Simulation summary

Crystal & Space group & System & Method & Remark & Result \\
\hline
Al$_2$Ga$_3$AsSb$_4$ & Cm, no. 8 & - & DFT (PBEsol) & - & hole mass (harmonic mean over directions) 0.088 m_e \\
ZnCo$_2$MnF$_8$ & Pm, no. 6 & - & DFT (PBE) & doubtful & hole mass (harmonic mean over directions) 4.996 m_e \\
CdZn5TeS2Se3 & Cm & - & DFT (PBE) & - & hole mass (harmonic mean over directions) 0.288 m_e \\
MoWO$_6$ & Pm, no. 6 & atomically thin sheet, layer number N = 1 & rVV10 & - & hole mass (harmonic mean over directions) 1.220 m_e \\
InSbSe3 & R3m & sheet, 1 layer & DFT (LDA) & - & hole mass (harmonic mean over directions) 0.335 m_e \\
Ge$_5$S$_2$Te$_3$ & Cm, no. 8 & - & DFT (PBEsol) & - & hole mass (harmonic mean over directions) 0.073 m_e \\
CdSr$_2$Si$_2$O$_7$ & P$\bar{4}$2$_1$m, no. 113 & - & DFT (r2SCAN) & - & hole mass (harmonic mean over directions) 2.586 m_e \\
BiLi$_9$Sb$_2$ & Immm, no. 71 & - & DFT (PBEsol) & - & hole mass (harmonic mean over directions) 0.252 m_e; shear modulus (Hill average) 26.24 GPa; Young's modulus (Hill average) 62.05 GPa; highest zone-centre vibration of the computed cell 400.7 cm⁻¹; energy of mixing from Li3Bi and Li3Sb in the Fm-3m structure 1.206 meV/atom; Poisson's ratio (Hill average) 0.182 \\
SnSi$_3$O$_8$ & P2, no. 3 & - & DFT (PBEsol) & - & hole mass (harmonic mean over directions) 1.296 m_e; energy of mixing from SnO2 and SiO2 in the Pbcn structure 77.33 meV/atom \\
Pt$_4$ZrHf$_3$Ge$_4$ & P$\bar{4}$3m, no. 215 & - & DFT (PBEsol) & - & hole mass (harmonic mean over directions) 0.353 m_e; shear modulus (Hill average) 65.75 GPa; Young's modulus (Hill average) 173.9 GPa; highest zone-centre vibration of the computed cell 237.6 cm⁻¹; energy of mixing from ZrPtGe and HfPtGe in the F-43m structure -0.273 meV/atom; Poisson's ratio (Hill average) 0.323 \\
Zn$_3$MgSe$_4$ & P$\bar{4}$3m, no. 215 & - & DFT (PBEsol) & - & hole mass (harmonic mean over directions) 0.274 m_e; shear modulus (Hill average) 23.85 GPa; Young's modulus (Hill average) 63.25 GPa; highest zone-centre vibration of the computed cell 298.3 cm⁻¹; energy of mixing from ZnSe and MgSe in the F-43m structure 12.61 meV/atom; Poisson's ratio (Hill average) 0.326 \\
Al$_2$GaInP$_4$ & Pm, no. 6 & - & DFT (r2SCAN) & - & hole mass (harmonic mean over directions) 0.401 m_e \\
Pb6CdHgSe2Te6 & Imm2 & - & DFT (r2SCAN) & doubtful: the gap is so narrow that the bands may be inverted & hole mass (harmonic mean over directions) 0.106 m_e \\
SnZrHf$_2$Sr$_4$O$_{12}$ & P2/m, no. 10 & - & DFT (PBE) & doubtful & hole mass (harmonic mean over directions) 1.991 m_e \\
Sn$_3$PbO$_4$ & Amm2, no. 38 & atomically thin sheet, number of layers: 2 & optB86b-vdW & - & hole mass (harmonic mean over directions) 2.365 m_e \\
Ba2SrCaTi4O12 & I4/mmm & - & DFT (LDA) & doubtful & hole mass (harmonic mean over directions) 1.145 m_e \\
MoSeTe & - & atomically thin sheet & DFT (PBEsol) & - & hole mass (harmonic mean over directions) 0.848 m_e \\
In$_4$Na$_3$KTe$_8$ & P422, no. 89 & - & DFT (PBEsol) & - & hole mass (harmonic mean over directions) 0.480 m_e; energy of mixing from KInTe2 and NaInTe2 in the I4/mcm structure 2.706 meV/atom \\
Cd4S2TeSe & Pm & - & DFT (LDA) & doubtful: the gap is so narrow that the bands may be inverted & hole mass (harmonic mean over directions) 0.122 m_e \\
Nb$_2$O$_5$ & P2$_1$/m, no. 11 & atomically thin sheet, number of layers: 2 & DFT (PBE) & doubtful & hole mass (harmonic mean over directions) 4.304 m_e \\
Na$_6$O$_2$BrCl & Fm$\bar{3}$m, no. 225 & - & PW91 & - & hole mass (harmonic mean over directions) 1.638 m_e \\
In$_6$Se$_3$Te$_2$S & Cm, no. 8 & - & PBE+D3(BJ) & doubtful: the gap is so narrow that the bands may be inverted & hole mass (harmonic mean over directions) 0.106 m_e \\
SnGeSi$_4$O$_{12}$ & C2, no. 5 & - & PBE+D3 & doubtful & hole mass (harmonic mean over directions) 3.155 m_e \\
Y4In4AlGaN10 & P2/m & - & DFT (PBEsol) & - & hole mass (harmonic mean over directions) 0.661 m_e; energy of mixing from Y2In2AlN5 and Y2In2GaN5 in the R-3m structure -0.133 meV/atom \\